First-principles data

At the MACE-MPA-0 (machine-learned potential) level, C-site Si (Si_C) in Cr3TaCN3 (space group P3m1, no. 156) (1 in 4) shows a substitution energy of 1.54 eV.
At the DFT-r2SCAN level, MgSnP2 (space group I-42d, no. 122) shows a theoretical widest gap near the Fermi level of 1.629 eV and a theoretical gap between filled and empty levels of 1.629 eV.
According to DFT-PBEsol, the (11-20) surface plane of TiCu (space group P-6m2, no. 187) (4.0 Å film) has a surface energy of 1.77 J/m2.
According to DFT-PBE, a neutral Ta vacancy in rock-salt TaC (space group Fm-3m) (32-atom cell, Ta-rich) has a formation energy of 4.03 eV.
At the PBE+D3(BJ) level, a two-dimensional structure of PdTa2Se5 (space group Cmcm, no. 63) (1 layer) shows a mean distance to the nearest neighbour of 2.554 Å, a height between the outermost atoms of 4.854 Å, a lattice constant a of 3.488 Å and a lattice constant b of 15.75 Å.
According to DFT-r2SCAN, PtAuMg6 (space group P-6m2, no. 187) has a volume of 18.2 Å³/atom.
At the DFT-PBE level, the (110) surface of LiPS3 (space group C2/m) (22.5 Å film) shows a mean distance to the nearest neighbour of 2.137 Å, a distance between the film's outermost nuclei of 20.90 Å and a shortest distance between two atoms of 1.968 Å.
At the HSE06@PBE level, a two-dimensional structure of GeBiSbTeSe3 (remark: doubtful) shows an ionization potential of 5.95 eV.